We ran SevenNet-0 (machine-learned potential) on a (11-20) slab of Mg₂Cd₃Te₅ (R3m) (9.2-Å-thick slab) and found that its surface energy is 0.22 J/m^2.
We ran PET-MAD-S 1.6 (machine-learned potential) on a (010) slab of GST (Ge₂Sb₂Te₅) (Cm) (12.2-Å-thick slab) and found that its surface energy is 0.09 J/m^2.
We ran revPBE on the (100) surface of C54 TiGe2 (Fddd) (6.2 Å film) (remark: doubtful: it includes the strain energy of another functional's geometry) and found that its surface energy is 1.37 J/m^2.
We ran PBEsol+D3(BJ) on a (11-20) slab of CdZnS₂ (P3m1) (5.9-Å-thick slab) and found that its surface energy is 0.71 J/m^2.